| Formula | Case | Method | Remark | Result |
|---|---|---|---|---|
| an O vacancy near the interface of amorphous Al2O3 on amorphous InGa3Zn2O8 | 3.2 Å into the amorphous Al2O3 from interface 1, at a site bonded to 4 Al | TASK | one site in one model; one charge is only metastable; a lower structure may be missing; the same calculation in HSE06 missed its lab check | transition level above valence band of amorphous InGa3Zn2O8 (+2/+1) 3.75 eV; transition level above valence band of amorphous InGa3Zn2O8 (+2/0) 3.60 eV |
| O vacancy in the vicinity of the a-InGa3Zn2O8/a-HfO2 interface | 1.0 Å into the a-HfO2 from interface 1 | DFT (r2SCAN) | one site in one model; one charge is only metastable; the same calculation in HSE06 missed its lab check | transition level above valence band of amorphous InGa3Zn2O8 (+1/0) 3.08 eV |